Computed values

crystal; symmetry; case; functional; result
CrTlP₂O₇; P2₁/c; evaluated at temperature T = 300 K; r2SCAN+U; "frequency below which heat is carried (50%) 92 cm-1; frequency below which heat is carried (90%) 334 cm-1"
Sc2Se3; Fddd; at 600 K; r²SCAN; "median free path (heat carriers) 28 nm; median speed (heat carriers) 2.5 km/s; median lifetime (heat carriers) 9.4 ps"